Relaxed structures from a DFT study of these cases:
- C on O's site with added H near the interface of amorphous SiO2 on amorphous InGaZnO4
- C on O's site near the interface of amorphous SiO2 on amorphous InGaZnO4

They can include metastable forms and reference structures, such as a clean host or a free molecule. Learned potentials proposed many of the starting structures, and made any amorphous part.

A periodic cell (CGa20HIn20O149Si35Zn20, charge +4, net moment 1 μB), relaxed in r2SCAN:
246
Lattice="11 0 0 0 11 0 0 0 26.3236" pbc="T T T"
O 6.882 4.747 0.013
O 7.588 10.057 0.045
O 4.707 10.471 0.006
O 9.79 0.655 0.278
O 6.73 2.01 0.277
Zn 0.389 6.033 0.277
O 4.692 3.84 0.418
O 1.532 7.722 0.364
Zn 8.841 2.241 0.493
Ga 6.281 0.286 0.621
O 2.003 10.53 0.638
O 2.285 2.644 0.67
O 9.502 6.345 0.842
In 5.301 5.916 0.881
H 1.213 3.829 1.17
O 9.891 9.242 1.2
O 6.333 7.809 1.278
Ga 0.78 9.162 1.433
O 0.592 4.499 1.531
In 8.401 7.723 1.754
In 1.689 1.151 1.999
O 8.803 3.264 2.094
Zn 3.877 3.355 2.061
O 6.319 10.85 2.392
Zn 5.316 9.102 2.634
O 4.448 5.388 2.723
Ga 10.432 3.684 2.76
O 1.252 6.627 2.958
C 0.541 7.557 2.953
O 0.958 10.326 2.995
O 5.801 2.813 3.06
O 0.323 2.102 3.195
O 3.874 10.369 3.216
O 3.127 2.106 3.35
Zn 7.772 2.394 3.41
O 8.276 8.408 3.68
Ga 5.734 4.511 3.833
Zn 7.668 10.216 3.755
In 5.108 0.977 3.918
O 8.681 0.765 4.037
O 7.216 5.516 4.027
Zn 3.794 6.841 4.069
Ga 2.393 10.016 4.193
O 10.213 4.606 4.327
O 5.33 8.008 4.264
In 10.701 0.551 4.519
In 10.094 7.921 4.787
O 2.595 8.405 4.923
Zn 7.017 7.245 4.991
O 2.577 5.83 5.114
Ga 2.666 2.145 5.2
Zn 0.836 4.949 5.187
O 6.39 10.792 5.165
O 1.863 0.434 5.347
O 7.367 2.878 5.364
O 4.932 4.473 5.488
In 8.472 4.722 5.604
O 10.625 9.714 5.641
O 4.398 1.808 5.808
Zn 5.242 9.325 5.798
O 8.729 6.833 5.958
O 0.324 6.724 6.113
O 10.127 1.578 6.194
O 1.938 3.52 6.161
In 8.056 1.029 6.273
Ga 2.039 7.418 6.383
Ga 3.401 4.824 6.486
Ga 5.847 3.278 6.61
O 6.318 8.003 6.945
O 4.037 10.104 7.065
O 6.931 4.577 7.408
O 9.659 4.658 7.418
In 1.898 10.544 7.361
Ga 4.535 0.798 7.548
O 6.24 1.624 7.528
Zn 10.6 2.816 7.46
O 3.284 6.435 7.487
Ga 10.059 6.557 7.538
Zn 10.109 9.781 7.55
O 8.223 10.433 7.589
O 1.65 8.551 7.832
O 4.104 3.831 7.977
Zn 4.978 7.231 8.009
O 2.799 1.297 8.077
Ga 7.602 8.756 8.061
O 9.317 8.078 8.317
O 8.781 2.201 8.443
Ga 2.55 2.984 8.694
Ga 8.073 3.92 8.681
O 0.277 10.87 8.682
O 0.411 6.226 8.843
O 0.748 3.32 8.937
Ga 6.726 1.366 9.334
In 2.184 7.167 9.446
O 5.021 0.547 9.509
O 4.221 7.857 9.634
Zn 9.705 1.016 9.675
Ga 10.828 4.755 9.72
Zn 5.006 4.262 9.828
O 6.913 8.956 9.774
O 6.694 3.167 9.902
O 8.962 4.907 9.995
In 4.941 9.636 10.279
Zn 0.944 9.931 10.327
O 3.334 3.084 10.409
O 6.104 5.901 10.519
O 7.796 0.601 10.6
O 3.289 5.72 10.611
O 2.921 10.258 11.028
O 1.289 8.181 11.144
In 8.43 9.51 11.114
O 10.269 10.632 11.069
Ga 7.831 5.805 11.221
In 3.346 1.251 11.317
O 0.489 5.008 11.424
Ga 4.677 6.716 11.381
O 9.685 2.413 11.465
Zn 2.339 4.328 11.58
O 8.838 7.295 11.71
In 7.596 2.465 11.868
O 1.366 1.741 12.121
O 5.548 1.905 12.1
O 4.814 8.503 12.164
Ga 10.665 1.061 12.353
In 0.171 6.936 12.435
O 7.546 4.505 12.55
Zn 10.335 3.923 12.585
In 2.698 9.025 12.914
O 7.57 9.495 12.988
O 4.567 5.765 13.123
O 3.55 1.033 13.436
O 2.195 6.937 13.413
O 2.444 4.263 13.532
Si 5.122 1.436 13.62
Zn 8.479 7.837 13.648
O 9.851 0.008 13.662
O 10.102 5.554 13.653
Ga 5.763 9.155 13.724
O 10.36 8.366 13.773
O 5.927 0.064 13.938
O 1.285 10.168 13.87
O 8.154 2.081 14.032
O 10.751 2.615 14.015
In 6.05 4.427 14.024
Si 3.122 5.704 13.966
Zn 7.878 0.122 14.162
In 1.933 2.242 14.16
Si 10.791 9.828 14.333
O 6.644 7.68 14.492
O 5.281 2.668 14.611
O 4.047 9.179 14.634
Si 9.414 2.542 14.981
Si 9.763 5.484 15.244
O 9.119 4.031 15.544
O 3.467 5.763 15.533
O 8.678 6.672 15.568
O 6.408 5.324 15.754
Si 7.035 6.77 15.806
O 10.339 9.936 15.897
O 1.993 2.132 16.124
O 0.119 5.724 16.06
O 9.741 1.534 16.192
Si 3.984 9.714 16.2
O 5.329 10.581 16.391
O 7.861 10.832 16.415
O 2.693 10.6 16.553
Si 9.48 0.027 16.732
O 4.358 3.765 17
Si 3.615 5.182 17.057
O 6.636 7.542 17.148
Si 2.404 1.067 17.242
O 4.139 8.474 17.204
Si 6.483 0.231 17.278
O 6.26 1.828 17.367
O 2.11 5.051 17.649
Si 0.609 5.641 17.599
Si 4.929 2.592 17.939
O 4.51 6.124 18.03
Si 5.231 7.564 17.978
O 3.746 1.49 18.067
O 0.596 7.149 18.195
O 1.2 0.943 18.307
O 9.794 10.891 18.288
O 10.564 4.713 18.417
O 6.533 10.594 18.754
Si 10.819 0.855 19.118
O 10.011 2.251 19.252
O 5.359 3.223 19.37
O 5.704 8.163 19.414
O 2.596 8.283 19.563
Si 10.314 3.764 19.699
Si 1.149 7.554 19.651
Si 5.885 9.706 19.936
O 3.113 4.166 20.338
O 4.367 10.113 20.35
O 0.151 8.579 20.411
O 1.329 6.197 20.509
O 0.125 0.228 20.564
O 0.64 3.672 20.604
Si 4.686 3.995 20.602
O 9.121 4.376 20.64
O 5.25 5.504 20.827
Si 3.303 9 20.838
Si 1.765 4.731 20.995
Si 0.564 9.873 21.308
O 6.773 9.9 21.264
O 3.976 7.805 21.733
O 2.145 9.775 21.658
O 4.921 3.148 21.966
Si 4.972 6.567 22.006
Si 8.793 4.118 22.195
O 7.536 3.138 22.341
O 6.428 7.143 22.376
O 1.921 4.825 22.603
O 10.812 9.864 22.725
O 8.878 8.095 22.844
Si 6.726 10.504 22.773
O 6.088 0.986 22.852
Si 6.119 2.585 22.875
O 10.118 3.536 22.922
O 8.415 5.492 23.073
Si 7.768 7.001 23.202
O 8.29 10.65 23.226
O 4.368 5.729 23.294
Si 9.424 9.52 23.405
Si 2.919 5.189 23.79
O 5.912 9.552 23.777
O 5.888 3.139 24.395
Si 10.536 3.61 24.479
O 2.298 6.456 24.639
O 3 3.845 24.713
O 0.729 2.578 24.843
O 7.447 7.089 24.826
O 2.874 9.225 24.928
O 2.956 1.065 25.035
O 10.8 5.164 24.953
O 9.742 9.408 24.997
Si 2.271 2.538 25.343
O 9.131 3.331 25.285
In 8.669 5.418 25.508
Si 2.735 7.715 25.54
In 6.039 8.598 25.514
Si 3.15 10.613 25.751
Si 6.044 3.367 25.965
O 4.255 7.382 26.095
Si 9.257 10.203 26.31

A periodic cell (CGa20HIn20O149Si35Zn20, charge +2, net moment 1 μB), relaxed in r2SCAN:
246
Lattice="11 0 0 0 11 0 0 0 26.3236" pbc="T T T"
O 6.863 4.743 -0.001
O 7.571 10.085 0.028
Si 9.246 10.19 0.012
O 9.783 0.651 0.263
O 6.717 2.006 0.265
O 1.552 7.641 0.304
O 4.678 3.823 0.425
Zn 0.393 6.026 0.362
Zn 8.812 2.219 0.492
Ga 6.259 0.285 0.64
O 2.271 2.622 0.693
O 2 10.474 0.679
In 5.291 5.928 0.905
O 9.5 6.328 0.908
H 1.19 3.78 1.197
O 9.859 9.234 1.218
O 6.327 7.821 1.28
O 0.547 4.439 1.542
Ga 0.776 9.036 1.539
In 8.397 7.715 1.838
In 1.678 1.11 2.022
O 8.762 3.228 2.104
Zn 3.862 3.364 2.079
O 6.308 10.88 2.415
Zn 5.299 9.108 2.641
O 4.414 5.378 2.734
Ga 10.395 3.621 2.771
O 1.186 6.561 3.015
C 0.522 7.585 2.964
O 5.785 2.826 3.096
O 0.913 10.364 3.057
O 0.309 2.075 3.216
O 3.847 10.386 3.204
O 3.105 2.123 3.369
Zn 7.74 2.378 3.446
O 8.194 8.452 3.741
Zn 7.636 10.258 3.807
In 5.077 0.983 3.945
Ga 5.698 4.532 3.858
O 7.185 5.537 4.048
Zn 3.784 6.889 4.036
O 8.682 0.785 4.134
Ga 2.369 10.013 4.184
O 5.321 8.032 4.289
O 10.213 4.5 4.371
In 10.708 0.561 4.596
In 10.127 7.976 4.717
Zn 0.865 5.244 4.801
Zn 7.028 7.28 5.014
O 2.63 8.44 4.984
O 2.633 5.832 5.116
Ga 2.652 2.159 5.21
O 6.36 10.825 5.208
O 1.889 0.439 5.371
O 7.383 2.887 5.392
O 4.903 4.455 5.522
In 8.453 4.749 5.602
O 10.656 9.727 5.705
O 4.37 1.819 5.844
Zn 5.245 9.332 5.824
O 8.778 6.837 5.956
O 0.357 6.739 6.094
O 1.853 3.513 6.173
In 8.095 1.055 6.344
O 10.185 1.601 6.318
Ga 2.049 7.429 6.409
Ga 3.358 4.812 6.513
Ga 5.854 3.261 6.599
Zn 10.971 3.155 6.991
O 6.341 7.984 6.957
O 4.088 10.09 7.159
In 1.95 10.511 7.327
O 6.926 4.571 7.417
O 9.67 4.616 7.413
O 6.227 1.635 7.539
O 3.287 6.439 7.502
Ga 10.088 6.545 7.495
Ga 4.546 0.812 7.607
Zn 10.134 9.741 7.582
O 8.246 10.412 7.619
O 1.645 8.54 7.872
O 4.02 3.836 8.013
Zn 4.994 7.213 8.015
O 2.801 1.267 8.13
Ga 7.638 8.722 8.066
O 9.352 8.041 8.341
O 8.601 2.07 8.547
O 0.357 10.862 8.649
Ga 2.506 2.944 8.739
Ga 8.078 3.882 8.665
O 0.452 6.135 8.794
O 0.654 3.176 8.932
Ga 6.849 1.369 9.334
Zn 10.112 1.226 9.378
In 2.186 7.142 9.444
O 5.057 0.592 9.555
O 4.233 7.855 9.643
Ga 10.806 4.691 9.684
Zn 4.989 4.242 9.826
O 6.942 8.95 9.777
O 6.671 3.19 9.914
O 8.951 4.896 9.967
In 4.966 9.653 10.24
Zn 0.972 9.948 10.32
O 3.298 3.092 10.435
O 6.106 5.903 10.523
O 3.283 5.728 10.636
O 7.574 0.598 10.841
O 10.268 10.739 10.937
O 2.936 10.269 11.041
O 1.283 8.191 11.125
In 8.428 9.649 11.078
Ga 7.835 5.804 11.2
In 3.405 1.258 11.333
O 9.677 2.478 11.429
O 0.471 5.005 11.391
Ga 4.684 6.73 11.366
Zn 2.317 4.338 11.59
O 8.871 7.268 11.701
In 7.57 2.5 11.85
O 1.367 1.737 12.104
Ga 10.642 1.095 12.245
O 5.466 2.128 12.198
O 4.821 8.511 12.152
In 0.128 6.943 12.373
Zn 10.301 3.949 12.573
O 7.561 4.529 12.567
In 2.701 9.014 12.884
O 7.594 9.486 12.977
O 4.558 5.767 13.131
O 2.178 6.939 13.399
O 3.537 1.054 13.479
O 2.436 4.265 13.544
O 9.878 0.029 13.582
Zn 8.477 7.829 13.599
Si 5.099 1.487 13.668
O 10.127 5.562 13.661
O 10.359 8.38 13.737
Ga 5.773 9.175 13.684
O 5.928 0.095 13.84
O 1.306 10.159 13.869
Zn 7.887 0.147 14.049
O 8.154 2.093 14.031
O 10.745 2.655 14.019
In 6.017 4.388 13.993
Si 3.107 5.713 13.958
In 1.89 2.237 14.141
Si 10.795 9.844 14.277
O 6.64 7.698 14.474
O 4.06 9.189 14.617
O 5.302 2.647 14.738
Si 9.411 2.558 14.974
Si 9.758 5.489 15.238
O 3.437 5.78 15.534
O 9.107 4.042 15.553
O 8.671 6.676 15.551
O 6.39 5.329 15.71
Si 7.025 6.769 15.767
O 10.325 9.957 15.838
O 1.984 2.139 16.116
O 0.101 5.726 16.079
O 9.741 1.546 16.185
Si 3.998 9.739 16.169
O 5.329 10.635 16.335
O 7.86 10.837 16.412
O 2.7 10.61 16.541
Si 9.477 0.031 16.698
O 4.355 3.789 17.014
Si 3.601 5.199 17.049
O 6.64 7.528 17.127
Si 2.411 1.076 17.225
O 4.172 8.525 17.205
Si 6.484 0.245 17.252
O 6.28 1.842 17.367
Si 0.593 5.617 17.61
O 2.103 5.051 17.657
Si 4.941 2.602 17.922
O 3.759 1.499 18.045
O 4.489 6.154 18.016
Si 5.242 7.576 17.959
O 0.563 7.116 18.231
O 9.823 10.861 18.248
O 1.222 0.942 18.31
O 10.566 4.664 18.421
O 6.495 10.59 18.724
Si 10.834 0.815 19.102
O 10.011 2.201 19.257
O 5.386 3.213 19.357
O 5.724 8.155 19.401
O 2.585 8.236 19.575
Si 10.323 3.713 19.704
Si 1.141 7.505 19.681
Si 5.877 9.701 19.92
O 3.136 4.136 20.312
O 4.353 10.08 20.337
O 0.135 0.167 20.54
O 1.329 6.139 20.522
O 0.149 8.52 20.457
O 0.665 3.608 20.585
Si 4.71 3.977 20.591
O 9.142 4.329 20.648
O 5.27 5.487 20.801
Si 3.306 8.958 20.842
Si 1.784 4.67 20.989
O 6.768 9.915 21.239
Si 0.567 9.833 21.326
O 3.994 7.768 21.727
O 2.151 9.735 21.665
O 4.945 3.123 21.946
Si 4.996 6.53 22.002
Si 8.811 4.104 22.212
O 7.552 3.121 22.359
O 6.447 7.113 22.367
O 1.951 4.734 22.588
O 10.822 9.856 22.742
O 8.88 8.098 22.831
Si 6.74 10.492 22.766
O 6.093 0.972 22.857
Si 6.129 2.571 22.886
O 10.137 3.536 22.943
O 8.44 5.491 23.044
Si 7.787 6.989 23.206
O 8.311 10.656 23.184
O 4.394 5.655 23.257
Si 9.425 9.515 23.417
Si 2.936 5.15 23.774
O 5.957 9.511 23.757
O 5.87 3.13 24.393
Si 10.535 3.622 24.512
O 2.323 6.468 24.516
O 2.994 3.828 24.73
O 7.474 7.076 24.82
O 0.721 2.578 24.862
O 2.866 9.214 24.922
O 10.805 5.168 24.991
O 9.715 9.402 25.004
O 2.922 1.039 25.06
O 9.123 3.337 25.297
Si 2.261 2.521 25.372
Si 2.737 7.681 25.494
In 6.05 8.595 25.533
In 8.676 5.428 25.575
Si 3.124 10.581 25.785
Si 6.026 3.365 25.97
O 4.27 7.344 26.019
O 4.7 10.461 26.32

A periodic cell (CGa20HIn20O149Si35Zn20, charge -1), relaxed in r2SCAN:
246
Lattice="11 0 0 0 11 0 0 0 26.3236" pbc="T T T"
O 6.768 4.67 0.036
Si 8.999 10.185 0.005
O 9.523 0.669 0.092
O 6.565 2.018 0.433
O 1.627 7.427 0.423
O 4.516 3.889 0.534
Zn 8.744 2.246 0.621
Zn 0.358 5.86 0.62
Ga 6.118 0.265 0.655
O 2.225 2.416 0.729
O 2.029 10.336 0.805
In 5.263 5.924 0.916
O 9.383 6.236 0.929
O 6.328 7.721 1.204
O 9.328 9.362 1.329
In 8.331 7.694 1.919
Ga 1.294 8.677 1.946
Zn 2.982 3.885 1.974
O 1.084 4.674 2.088
In 1.992 0.979 2.237
O 9.082 3.312 2.177
H 10.467 6.934 2.328
O 6.168 10.813 2.423
O 4.352 5.445 2.733
Zn 4.898 9.3 2.721
O 3.022 8.491 2.812
Ga 10.753 3.608 2.866
C 0.138 7.483 2.98
O 6.067 2.889 3.181
O 0.949 10.304 3.202
O 0.484 2 3.295
O 3.679 10.951 3.314
O 3.181 2.563 3.464
Zn 7.934 2.558 3.502
Ga 5.634 4.561 3.799
O 8.053 8.527 3.8
Zn 7.579 10.353 3.788
Zn 0.941 5.955 3.903
Zn 3.761 7.006 3.867
In 5.156 1.226 4.022
O 7.102 5.664 3.955
O 8.658 0.901 4.207
Ga 2.455 9.87 4.178
O 5.214 8.222 4.388
O 10.474 4.497 4.528
In 10.748 0.59 4.651
In 10.059 8.151 4.684
O 2.523 6.098 5.014
Zn 6.917 7.404 5.022
Ga 2.658 2.216 5.206
O 6.325 10.926 5.268
O 1.851 0.569 5.447
In 8.528 4.958 5.386
O 4.87 4.58 5.483
O 7.409 3.17 5.594
O 2.692 9.004 5.735
O 10.353 9.877 5.742
O 4.353 1.879 5.936
O 8.723 6.952 5.931
Zn 5.199 9.371 6.001
O 0.276 7.075 6.188
In 8.025 1.209 6.336
O 10.205 1.849 6.316
Zn 10.958 3.649 6.333
O 1.969 3.541 6.35
Ga 3.272 4.967 6.351
Ga 1.986 7.509 6.555
Ga 5.768 3.515 6.748
O 6.314 7.951 7.015
O 9.552 4.763 7.334
In 2.116 10.491 7.287
O 3.116 6.384 7.503
Ga 10.052 6.669 7.511
O 6.251 1.843 7.607
Zn 10.061 9.87 7.636
O 4.353 10.161 7.57
Ga 4.62 0.985 7.704
O 6.683 4.918 7.699
O 8.142 10.601 7.699
O 4.114 3.896 7.936
Ga 7.588 8.851 7.976
O 1.704 8.637 8.233
O 2.854 1.26 8.278
Zn 10.475 1.672 8.33
Zn 5.717 6.596 8.394
O 9.29 8.17 8.357
O 0.4 10.99 8.443
O 8.612 2.222 8.477
Ga 2.486 3.044 8.463
Ga 8.063 4.018 8.607
O 0.655 3.253 8.799
O 0.405 6.195 8.826
Ga 7.005 1.387 9.371
In 2.338 6.957 9.436
O 4.418 7.618 9.527
O 5.168 0.686 9.681
Ga 10.831 4.688 9.658
O 6.889 8.992 9.69
In 4.831 9.6 9.758
O 6.728 3.236 9.924
Zn 4.955 4.085 9.869
O 8.996 4.906 9.958
Zn 0.986 9.629 9.954
O 3.229 3.046 10.274
O 6.276 6.002 10.464
O 3.49 5.566 10.617
O 2.913 10.114 10.745
O 10.376 10.302 10.829
O 7.767 0.649 10.902
In 3.194 1.121 10.94
In 8.447 9.55 10.923
O 1.423 8.015 11.12
Ga 7.949 5.82 11.232
O 0.574 4.964 11.341
Ga 4.795 6.715 11.341
O 9.797 2.521 11.413
Zn 2.402 4.248 11.543
O 8.977 7.284 11.678
Ga 10.597 0.89 11.767
In 7.759 2.659 11.791
O 1.301 1.586 11.93
O 4.779 8.472 12.069
In 0.171 6.891 12.348
O 5.728 2.505 12.355
Zn 10.602 3.824 12.608
O 7.636 4.632 12.613
In 2.708 8.934 12.724
O 7.594 9.43 12.838
O 3.616 1.098 13.043
O 4.578 5.697 13.11
O 9.943 0.055 13.356
O 2.194 6.851 13.406
Si 5.118 1.521 13.529
O 2.46 4.145 13.48
Ga 5.766 9.183 13.536
O 5.938 0.113 13.62
Zn 7.92 0.209 13.58
O 10.242 5.489 13.64
Zn 8.526 7.867 13.58
O 10.425 8.388 13.675
O 1.379 10.176 13.769
In 5.97 4.197 13.899
Si 3.116 5.605 13.909
In 1.897 1.983 13.967
O 8.214 2.081 13.984
O 10.86 2.67 14.145
Si 10.834 9.892 14.114
O 6.628 7.75 14.439
O 4.059 9.205 14.505
O 5.105 2.506 14.785
Si 9.456 2.526 14.953
Si 9.746 5.429 15.174
O 8.643 6.628 15.399
O 9.069 4.005 15.512
O 3.393 5.647 15.506
O 6.348 5.275 15.551
Si 6.989 6.708 15.639
O 10.322 10.022 15.665
O 2.07 1.967 15.957
O 0.014 5.659 16.133
Si 4.028 9.681 16.068
O 9.686 1.533 16.206
O 5.332 10.621 16.225
O 2.704 10.474 16.53
O 7.856 10.742 16.478
Si 9.461 10.989 16.627
Si 3.554 5.116 17.029
Si 2.43 0.971 17.141
O 4.346 3.732 17.072
O 6.657 7.361 17.08
O 4.24 8.456 17.088
Si 6.463 0.186 17.207
O 6.285 1.787 17.362
Si 0.526 5.483 17.64
O 2.055 4.956 17.652
Si 4.93 2.508 17.918
Si 5.252 7.485 17.885
O 3.758 1.394 17.994
O 4.423 6.109 17.979
O 1.233 0.923 18.236
O 9.903 10.721 18.15
O 0.463 6.965 18.302
O 10.539 4.494 18.471
O 6.351 10.532 18.682
Si 10.87 0.672 19.041
O 9.996 2.021 19.282
O 5.7 8.075 19.337
O 5.341 3.048 19.399
O 2.502 8.096 19.595
Si 10.277 3.533 19.748
Si 1.074 7.34 19.736
Si 5.79 9.618 19.881
O 3.073 3.928 20.349
O 4.258 9.934 20.33
O 1.305 5.965 20.546
O 0.197 10.972 20.453
O 0.606 3.442 20.648
Si 4.654 3.81 20.628
O 0.085 8.33 20.551
O 9.078 4.108 20.701
O 5.176 5.336 20.804
Si 3.244 8.8 20.863
Si 1.738 4.495 21.034
O 6.679 9.882 21.191
Si 0.518 9.681 21.357
O 3.947 7.61 21.723
O 2.096 9.551 21.72
O 4.908 2.998 22.002
Si 4.937 6.368 22.026
Si 8.768 3.987 22.291
O 6.404 6.941 22.331
O 7.485 3.044 22.52
O 1.904 4.588 22.624
O 10.734 9.796 22.745
O 8.806 8.029 22.824
Si 6.66 10.389 22.751
O 6.017 0.867 22.934
Si 6.051 2.468 23.012
O 10.104 3.471 23.035
O 8.444 5.427 23.029
O 8.236 10.576 23.124
Si 7.734 6.897 23.203
O 4.332 5.495 23.278
Si 9.337 9.446 23.444
O 5.896 9.328 23.665
Si 2.871 5 23.832
O 5.713 3 24.51
O 2.272 6.343 24.526
Si 10.461 3.516 24.626
O 2.885 3.666 24.77
O 7.399 6.974 24.798
O 0.607 2.423 24.929
O 2.776 0.873 25.048
O 2.744 9.082 24.961
O 9.559 9.34 25.033
O 10.808 5.01 25.196
O 8.997 3.286 25.329
Si 2.147 2.351 25.435
Si 2.699 7.543 25.528
In 5.993 8.556 25.533
In 8.593 5.365 25.621
Si 3.013 10.448 25.833
O 4.267 7.244 25.931
Si 5.84 3.335 26.096
O 7.323 10.174 26.112
O 4.609 10.368 26.303

A periodic cell (CGa20HIn20O149Si35Zn20, charge -1), relaxed in r2SCAN:
246
Lattice="11 0 0 0 11 0 0 0 26.3236" pbc="T T T"
O 7.505 10.1 0.04
O 4.72 10.375 0.018
Si 9.194 10.137 0.057
O 6.694 1.984 0.427
O 9.675 0.588 0.46
O 1.63 7.506 0.527
Zn 8.839 2.225 0.612
O 4.647 3.844 0.562
Ga 6.213 0.247 0.708
O 2.186 2.473 0.697
O 2.103 10.444 0.806
In 5.466 5.869 0.94
O 9.347 5.698 1.03
O 6.765 7.492 1.139
O 9.792 9.055 1.081
Zn 0.392 6.114 1.327
H 9.118 4.872 1.547
Zn 3.054 3.879 1.944
Ga 0.98 8.705 2.001
In 8.724 7.565 2.071
In 1.946 1.004 2.2
O 9.145 3.344 2.212
O 1.18 4.597 2.279
O 6.069 10.848 2.482
O 4.384 5.464 2.7
Zn 4.682 9.412 2.772
C 10.86 7.329 2.947
O 2.809 8.506 2.867
Ga 10.811 3.578 3.003
O 6.075 2.915 3.185
O 0.802 10.306 3.163
O 0.54 1.986 3.431
O 3.557 10.969 3.377
O 3.213 2.561 3.451
Zn 7.927 2.564 3.511
Ga 5.611 4.578 3.819
Zn 3.674 7.008 3.781
O 8.08 8.614 3.835
Zn 7.444 10.368 3.853
In 5.079 1.274 4.01
O 7.093 5.664 3.984
Zn 0.756 5.978 4.101
O 8.609 0.896 4.226
Ga 2.299 9.871 4.193
O 5.15 8.237 4.32
O 10.393 4.438 4.638
In 10.675 0.572 4.707
In 10.024 8.145 4.759
Zn 6.877 7.447 4.946
O 2.471 6.126 4.998
Ga 2.579 2.214 5.164
O 6.209 10.964 5.297
O 1.794 0.562 5.45
O 4.82 4.599 5.484
In 8.447 4.965 5.471
O 7.336 3.166 5.625
O 2.663 9.013 5.746
O 10.58 9.812 5.807
O 4.283 1.912 5.938
O 8.674 6.969 5.982
Zn 5.091 9.351 5.977
O 0.254 6.983 6.202
O 1.913 3.541 6.326
Ga 3.206 4.973 6.322
In 7.941 1.226 6.367
O 10.127 1.81 6.373
Zn 10.895 3.607 6.441
Ga 1.954 7.518 6.561
Ga 5.682 3.508 6.756
O 6.243 7.941 6.969
In 2.026 10.481 7.285
O 9.479 4.76 7.392
O 3.077 6.375 7.499
O 8.17 10.513 7.535
O 6.169 1.831 7.64
Ga 10.015 6.654 7.553
O 4.294 10.15 7.578
Ga 4.54 0.974 7.66
O 6.624 4.913 7.699
Zn 10.048 9.833 7.661
O 4.049 3.893 7.928
Ga 7.548 8.816 7.916
O 1.639 8.618 8.231
O 2.786 1.247 8.258
Zn 10.371 1.629 8.395
Ga 2.422 3.027 8.44
Zn 5.66 6.596 8.364
O 9.243 8.148 8.392
O 8.515 2.207 8.508
O 0.349 10.982 8.501
Ga 7.991 4.018 8.638
O 0.579 3.245 8.749
O 0.367 6.177 8.851
Ga 6.865 1.434 9.43
In 2.306 6.943 9.436
O 4.378 7.613 9.518
O 6.846 9.055 9.623
O 5.072 0.694 9.71
Ga 10.785 4.665 9.669
In 4.778 9.598 9.735
Zn 4.866 4.095 9.852
O 6.643 3.274 9.95
O 8.956 4.863 9.998
Zn 0.951 9.62 9.985
O 3.146 3.034 10.252
O 6.287 6.066 10.455
O 3.493 5.548 10.608
O 2.867 10.098 10.748
O 7.703 0.664 10.896
In 3.163 1.111 10.935
In 8.393 9.564 10.888
O 10.332 10.284 10.863
O 1.404 7.993 11.12
Ga 7.93 5.829 11.249
O 0.554 4.946 11.338
Ga 4.791 6.718 11.332
O 9.783 2.495 11.416
Zn 2.381 4.248 11.54
O 8.973 7.286 11.673
Ga 10.579 0.867 11.8
In 7.751 2.667 11.806
O 1.28 1.566 11.939
O 4.765 8.475 12.058
In 0.148 6.883 12.348
O 5.723 2.497 12.363
Zn 10.591 3.807 12.607
O 7.611 4.634 12.621
In 2.699 8.922 12.725
O 7.578 9.438 12.814
O 3.612 1.089 13.031
O 4.572 5.7 13.097
O 9.932 0.043 13.394
O 2.186 6.846 13.406
Si 5.11 1.512 13.531
O 2.458 4.144 13.471
Ga 5.762 9.177 13.523
O 5.933 0.108 13.641
Zn 7.911 0.203 13.603
O 10.223 5.475 13.628
Zn 8.519 7.88 13.562
O 10.416 8.374 13.694
O 1.371 10.158 13.769
In 5.949 4.192 13.905
Si 3.115 5.602 13.902
In 1.9 1.986 13.956
O 8.216 2.081 13.991
O 10.861 2.663 14.144
Si 10.832 9.875 14.135
O 6.643 7.737 14.41
O 4.074 9.196 14.502
O 5.091 2.497 14.788
Si 9.46 2.521 14.96
Si 9.75 5.425 15.17
O 8.651 6.622 15.407
O 9.081 4 15.524
O 6.351 5.274 15.548
O 3.414 5.63 15.494
Si 6.998 6.705 15.624
O 10.343 10.007 15.693
O 2.123 1.993 15.933
O 0.04 5.659 16.1
Si 4.044 9.673 16.066
O 9.701 1.525 16.206
O 5.355 10.598 16.253
O 2.722 10.482 16.496
O 7.874 10.741 16.483
Si 9.477 10.984 16.641
Si 3.578 5.103 17.019
Si 2.459 0.979 17.107
O 4.37 3.72 17.074
O 6.656 7.379 17.051
O 4.226 8.441 17.083
Si 6.485 0.176 17.229
O 6.298 1.776 17.393
O 2.077 4.954 17.634
Si 0.556 5.497 17.609
Si 4.939 2.5 17.937
Si 5.257 7.479 17.868
O 3.772 1.381 17.989
O 4.447 6.094 17.968
O 1.243 0.937 18.168
O 9.915 10.735 18.169
O 0.5 6.986 18.254
O 10.568 4.521 18.447
O 6.406 10.519 18.706
Si 10.909 0.702 19.014
O 10.054 2.054 19.252
O 5.714 8.056 19.319
O 5.305 3.043 19.426
O 2.538 8.085 19.564
Si 10.303 3.566 19.725
Si 1.083 7.381 19.694
Si 5.81 9.591 19.877
O 4.275 9.931 20.287
O 0.297 0.045 20.426
O 3.065 4.047 20.367
O 0.103 8.418 20.454
O 9.038 4.097 20.608
O 1.254 6.038 20.564
O 0.602 3.527 20.676
Si 4.634 3.828 20.652
O 5.249 5.318 20.847
Si 3.278 8.787 20.832
Si 1.728 4.589 21.074
O 6.657 9.783 21.223
Si 0.575 9.729 21.301
O 3.993 7.61 21.697
O 2.137 9.538 21.694
O 4.813 2.982 22.02
Si 4.987 6.38 22.041
Si 8.724 3.952 22.191
O 6.44 6.988 22.35
O 7.388 3.09 22.442
O 1.922 4.715 22.662
O 10.784 9.857 22.676
Si 6.697 10.38 22.747
O 5.994 0.837 22.845
O 8.86 8.089 22.763
O 10.01 3.3 22.91
O 8.49 5.43 22.897
Si 6 2.436 22.972
O 8.283 10.66 22.993
Si 7.824 6.92 23.133
O 4.377 5.534 23.305
Si 9.375 9.532 23.349
O 6.078 9.355 23.802
Si 2.913 5.054 23.884
O 5.717 2.884 24.505
Si 10.487 3.427 24.472
O 2.399 6.36 24.692
O 7.584 6.955 24.748
O 0.695 2.392 24.775
O 2.952 3.686 24.765
O 10.748 4.968 24.902
O 9.606 9.524 24.928
O 2.91 0.909 25.056
O 2.841 9.087 25.053
O 9.083 3.123 25.279
Si 2.2 2.366 25.396
In 8.716 5.279 25.41
In 6.212 8.492 25.639
Si 2.782 7.575 25.694
Si 3.12 10.488 25.868
Si 5.931 3.278 26.063
O 6.881 4.608 26.217
O 4.361 7.311 26.157
